Computed values

[r2SCAN+rVV10] α-cristobalite SiO2(101) with single silanols (one OH per surface Si) at 4.9 per nm², reaction Cr(CO)6 → Cr(CO)5* + CO (neutral ligand's displacement), slab model with a 1.63 nm² lateral cell: Cr-O bond length of the newly formed bond in the product = 2.18 Å